crystal	symmetry	method	result
KF₂	#166	r²SCAN-L	volume per atom 20.5 Å³/atom
NbSc₂SiO₇	#8	r²SCAN	ρ 3.827 g cm⁻³; average nearest-neighbour interatomic distance 1.805 Å; cell length a 6.502 Å; b 8.752 Å; cell length c 5.026 Å; interaxial angle β in the conventional cell 101.5 deg
CaGeO	#129	WC	density of states within about 0.2 eV of the Fermi energy 0.213 states/eV per atom
GaPtYSr	#38	PET-OMAD-S (machine-learned potential)	formation energy -0.72 eV atom⁻¹